[transition-state theory on HSE06-D3(BJ)//r²SCAN+rVV10] a-SiO₂ slab with 4.1 surface OH per nm², HfCl4 adsorbed on a full inhibitor layer of acetic acid (bound by AcOH + OH* → C2H3O2* + H2O; 3.4 per nm²), 1.45 nm² of surface per supercell (remark: not checked against measurements; one patch of a glass that a learned potential made; the slab has a lower form; with estimated vibrations): Arrhenius parameter E_a of molecular desorption at 250 °C = 1.37 eV, log10 of the first-order rate constant for molecular desorption in s⁻¹ at 150 °C = 1.5, log10 of the first-order rate constant for molecular desorption in s⁻¹ at 250 °C = 4.6, log10 of the first-order rate constant for molecular desorption in s⁻¹ at 350 °C = 6.7